DFT results

| Compound | Case | Theory | Remark | Result |
|---|---|---|---|---|
| an O vacancy near the interface of SiO2 on 4H-SiC(1-100) | 3.2 Å into the amorphous SiO2 from interface 2, at a site bonded to 2 Si | HSE | one site in one model | spin-only total magnetic moment of the supercell, charge state +1 1 μB; shortest Si-Si distance across the vacancy in charge state +1 3.61 angstrom; highest Hirshfeld atomic spin density, on Si, q = +1 0.56 μB |
| missing O atom with S added, near the boundary of amorphous HfO2 on amorphous In3GaZn2O8 | within non-crystalline In3GaZn2O8, 0.5 Å from interface no. 1 | HSE | one site in one model | spin-only total magnetic moment of the supercell, charge state +3 1 μB; d_min of the S atom (bond to O, q = +3) 1.61 angstrom; IAO atomic charge of S for the defect in charge state +3 0.37 e; highest Hirshfeld atomic spin density, on S, q = +3 0.44 μB |
| interstitially incorporated H close to where the SiO2 film meets the Si(001) substrate in model 2 | host a-SiO2, depth from interface 1: 5.3 Å, bonded neighbors: 1 O at q = +1, 1 Si at q = -1 | HSE | one site in one model; its depth differs with its charge | spin-only total magnetic moment of the supercell, charge state -1 0.00 μB; d_min of the H atom (bond to Si, q = -1) 1.482 angstrom; IAO atomic charge of H for the defect in charge state -1 -0.20 e |
| hydrogen interstitial near the heterointerface of an amorphous Al2O3 film on amorphous InGaZnO4 | host a-InGaZnO4, depth from interface 1: 4.5 Å, bonded neighbors: 1 O at q = +1, 1 Ga at q = -1 | HSE | one site in one model | spin-only total magnetic moment of the supercell, charge state -1 0.00 μB; d_min of the H atom (bond to Ga, q = -1) 1.574 angstrom; IAO atomic charge of H for the defect in charge state -1 -0.28 e |
| Si dangling bond (backed by three O) near the interface of nitrided SiO2 on Si0.75Ge0.25(110) strained to Si | within non-crystalline SiO2, 6.1 Å from interface no. 1 | HSE | one site in one model | spin-only total magnetic moment of the supercell, charge state +1 0.00 μB; d_min of the Si atom (bond to O, q = +1) 1.542 angstrom; IAO atomic charge of Si for the defect in charge state +1 1.92 e |
| oxygen vacancy with adjacent nitrogen substitution (2 N for 2 O) close to the interface of amorphous SiO2 on amorphous InGaZnO4 (model 2) | within non-crystalline InGaZnO4, 0.5 Å from interface no. 1 | HSE | one site in one model | spin-only total magnetic moment of the supercell, charge state 0 0.00 μB |
| missing O atom with N added, near the boundary of amorphous Al2O3 on amorphous SiO2 | within non-crystalline Al2O3, 1.2 Å from interface no. 1 | HSE | one site in one model | spin-only total magnetic moment of the supercell, charge state +2 1 μB; d_min of the N atom (bond to O, q = +2) 1.369 angstrom; IAO atomic charge of N for the defect in charge state +2 -0.33 e; highest Hirshfeld atomic spin density, on N, q = +2 0.63 μB |
| an O vacancy near the interface of HfO2 on Si(001) | 2.6 Å into the amorphous HfO2 from interface 2, the lower (001) face of Si against HfO2, at a site bonded to 3 Hf | HSE | one site in one model | spin-only total magnetic moment of the supercell, charge state +1 1 μB; shortest Hf-Hf distance across the vacancy in charge state +1 3.20 angstrom; highest Hirshfeld atomic spin density, on Hf, q = +1 0.36 μB |
| O vacancy with added N near the interface of orthorhombic Hf0.5Zr0.5O2(100) on amorphous SiO2 | in orthorhombic Hf0.5Zr0.5O2, 0.3 Å from interface 1 | HSE | one site in one model | spin-only total magnetic moment of the supercell, charge state +2 1 μB; d_min of the N atom (bond to O, q = +2) 1.329 angstrom; IAO atomic charge of N for the defect in charge state +2 -0.34 e; highest Hirshfeld atomic spin density, on N, q = +2 0.55 μB |
| one He atom on defective freestanding ML h-BN (single V_N) | at the top of the barrier to passing through, sides of the relaxed defect inequivalent, one called upper | rev-vdW-DF2 on r2SCAN+rVV10 geometries | - | M_tot (spin) 1 μB |
| near-interface O vacancy with incorporated H in the Al2O3/Si(001) stack | 0.2 Å into the amorphous Al2O3 from interface 1, the upper (001) face of Si against Al2O3 | HSE | one site in one model | spin-only total magnetic moment of the supercell, charge state 0 1 μB; d_min of the H atom (bond to Si, q = 0) 1.514 angstrom; IAO atomic charge of H for the defect in charge state 0 -0.16 e; highest Hirshfeld atomic spin density, on Si, q = 0 0.52 μB |
| a-Al2O3/a-InGa3Zn2O8 interface with a nearby oxygen vacancy | z = 6.5 Å into a-InGa3Zn2O8 (z = 0 at interface 2), bonding neighbors: 1 Ga, 2 In, 1 Zn | HSE | one site in one model | spin-only total magnetic moment of the supercell, charge state +2 0.00 μB; shortest interatomic distance across the vacant site, Ga-Zn, for charge state q = +2 3.16 angstrom |
| Al_ad on free-standing ML 2H-MoTe2 | - | HSE | such sites, shapes and spins missed their lab check | total spin moment, charge state +1 0.0 μB; nearest-neighbor Al–Te distance in charge state +1 2.94 angstrom; vertical height of Al above the outermost atomic layer of the monolayer, charge state +1 2.06 angstrom; Bader charge of the Al atom in charge state +1 0.75 e; nearest-neighbor Al–Te distance in charge state 0 2.86 angstrom; vertical height of Al above the outermost atomic layer of the monolayer, charge state 0 1.95 angstrom |
| substitutional Zn at the In site with added H near the interface between amorphous Al2O3 and bixbyite In2O3(001) | 3.9 Å inside the bixbyite In2O3 layer, measured from interface 1 | HSE | one site in one model | spin-only total magnetic moment of the supercell, charge state +1 1 μB; highest Hirshfeld atomic spin density, on O, q = +1 0.78 μB |
| an O vacancy near the interface of amorphous Al2O3 on amorphous InGaZn4O7 | 1.3 Å into the amorphous Al2O3 from interface 2, at a site bonded to 2 Al + 1 In | HSE | one site in one model | spin-only total magnetic moment of the supercell, charge state 0 0.00 μB; shortest interatomic distance across the vacant site, Al-In, for charge state q = 0 2.97 angstrom |
| H interstitial near where pseudomorphic Al0.25Ga0.75N meets the (0001) face of GaN | 2.7 Å into the GaN from interface 1, the Ga face, (0001), of GaN against Al0.25Ga0.75N, bonded to 1 Ga + 1 N at charge +1, bonded to 3 Ga at charge -1 | HSE | one site in one model | spin-only total magnetic moment of the supercell, charge state +1 0.00 μB; d_min of the H atom (bond to N, q = +1) 1.005 angstrom; IAO atomic charge of H for the defect in charge state +1 0.24 e |
| substitutional oxygen on the chlorine sublattice of an unsupported β-ZrNCl monolayer | - | HSE | such sites, shapes and spins missed their lab check | total spin moment, charge state 0 1 μB; nearest-neighbor O–Zr distance in charge state 0 2.10 angstrom; Bader charge of the O atom in charge state 0 -1.33 e; total spin moment, charge state -1 0.0 μB; nearest-neighbor O–Zr distance in charge state -1 2.13 angstrom; Bader charge of the O atom in charge state -1 -1.33 e |
| sulfur vacancy in free-standing single-layer 1T-HfS2 | - | HSE | a carrier spreads over the cell; such sites, shapes and spins missed their lab check | total spin moment, charge state +1 1 μB |
| missing N atom near the interface of a Si3N4 film on Si(111) | a-Si3N4 side, 3.6 Å from interface 2, site with 3 Si nearest neighbors | HSE | one site in one model; the carrier is trapped on other atoms nearby | spin-only total magnetic moment of the supercell, charge state +2 1 μB; shortest Si-Si distance across the vacancy in charge state +2 2.95 angstrom; highest Hirshfeld atomic spin density, on Si, q = +2 0.47 μB |
| Se-substitutional C in freestanding ML 2H-WSe2 | - | HSE | such sites, shapes and spins missed their lab check | total spin moment, charge state 0 0.0 μB; nearest-neighbor C–W distance in charge state 0 2.02 angstrom; Bader charge of the C atom in charge state 0 -1.08 e; total spin moment, charge state -1 1 μB; nearest-neighbor C–W distance in charge state -1 2.03 angstrom; Bader charge of the C atom in charge state -1 -1.13 e |
| O dangling bond with two Hf back bonds close to the interface of amorphous HfO2 on monolayer MoS2 | within non-crystalline HfO2, 1.2 Å from interface no. 1 | HSE06+D3(BJ) | one site in one model | spin-only total magnetic moment of the supercell, charge state 0 1 μB; d_min of the O atom (bond to Hf, q = 0) 2.145 angstrom; IAO atomic charge of O for the defect in charge state 0 -0.50 e; highest Hirshfeld atomic spin density, on O, q = 0 0.82 μB |
| V_Si near the interface of Si0.75Ge0.25 grown pseudomorphically on Si(001) | 2.0 Å into the Si from interface 1, Si coordination 4 | HSE | one site in one model | spin-only total magnetic moment of the supercell, charge state -1 1 μB; shortest Si-Si distance across the vacancy in charge state -1 2.71 angstrom; highest Hirshfeld atomic spin density, on Si, q = -1 0.26 μB |
| a vacancy of S beside a vacancy of S in the same plane in free-standing monolayer 2H-MoS2 | - | HSE | such sites, shapes and spins missed their lab check | total spin moment, charge state +1 1 μB; total spin moment, charge state 0 0.0 μB; total spin moment, charge state -1 1 μB; total spin moment, charge state -2 2 μB |
| near-interface interstitial H atom in the Al2O3-on-GaN(0001) stack | z = 3.7 Å into the a-Al2O3 from interface 1, GaN Ga face (0001) against amorphous Al2O3, coordination 1 O (q = +1) and 1 Al (q = -1) | HSE | one site in one model | spin-only total magnetic moment of the supercell, charge state 0 1 μB; d_min of the H atom (bond to Al, q = 0) 1.934 angstrom; IAO atomic charge of H for the defect in charge state 0 0.01 e; highest Hirshfeld atomic spin density, on H, q = 0 0.30 μB |
| Si_ad on free-standing ML 2H-WS2 | - | HSE | such sites, shapes and spins missed their lab check | total spin moment, charge state -1 1 μB; nearest-neighbor Si–S distance in charge state -1 2.11 angstrom; vertical height of Si above the outermost atomic layer of the monolayer, charge state -1 2.16 angstrom; Bader charge of the Si atom in charge state -1 0.40 e |
| an N dangling bond (backed by three Ga) with added H near the interface of SiO2 on the polar faces of Al0.25Ga0.75N | 1.1 Å into the Al0.25Ga0.75N from interface 2, the N face, (000-1), of Al0.25Ga0.75N against SiO2 | HSE | one site in one model | spin-only total magnetic moment of the supercell, charge state 0 0.00 μB |
| Mo_ad on free-standing ML phosphorene | - | HSE | the same atoms are lower as another defect; such sites, shapes and spins missed their lab check | total spin moment, charge state +1 1 μB; nearest-neighbor Mo–P distance in charge state +1 2.29 angstrom; vertical height of Mo above the outermost atomic layer of the monolayer, charge state +1 1.36 angstrom; Bader charge of the Mo atom in charge state +1 0.69 e; total spin moment, charge state 0 2 μB; nearest-neighbor Mo–P distance in charge state 0 2.20 angstrom |
| Hf on Mo's site beside a vacancy of Se in free-standing monolayer 2H-MoSe2 | - | HSE | the spin is unsure; such sites, shapes and spins missed their lab check | total spin moment, charge state 0 2 μB |
| Ga-for-Ge substitution in suspended single-layer GeSe with puckered (phosphorene-like) structure | - | HSE | such sites, shapes and spins missed their lab check | total spin moment, charge state -1 0.0 μB; nearest-neighbor Ga–Se distance in charge state -1 2.78 angstrom; Bader charge of the Ga atom in charge state -1 0.53 e |
| substitutional gallium (Ga_Hf) near the interface in an amorphous HfO2-on-InGaZn4O7 stack, both layers amorphous | a-HfO2 side, 0.7 Å from interface 1, site with 5 O nearest neighbors | HSE | one site in one model | spin-only total magnetic moment of the supercell, charge state -1 0.00 μB; d_min of the Ga atom (bond to O, q = -1) 1.836 angstrom; IAO atomic charge of Ga for the defect in charge state -1 0.99 e |
| Ga interstitial embedded within the layer of free-standing monolayer GaTe | - | HSE | the same atoms are lower as another defect; such sites, shapes and spins missed their lab check | total spin moment, charge state +1 0.0 μB; total spin moment, charge state 0 1 μB; total spin moment, charge state -1 0.0 μB |
| a vacancy of Zr in free-standing monolayer 1T-ZrS2 | - | HSE | such sites, shapes and spins missed their lab check | total spin moment, charge state +2 0.0 μB; total spin moment, charge state +1 1 μB; total spin moment, charge state 0 0.0 μB; total spin moment, charge state -1 1 μB; total spin moment, charge state -2 0.0 μB |